When the gas-phase ligand-exchange reaction InF3 + SiH2I2 → InF2I + SiH2FI is calculated with ωB97X-D3(BJ), the d(In–I) of the new bond in the first product is 2.56 angstrom, the Mayer's bond order for the new indium-iodine bond in the first-listed product is 1.17, the charge on In in the first product from Hirshfeld population analysis is 0.76 e, the d(Si–F) of the new bond in the second product is 1.60 angstrom, the MBO(Si–F) for the new bond in the second product is 1.11 and the q(Si) (Hirshfeld, second product) is 0.39 e.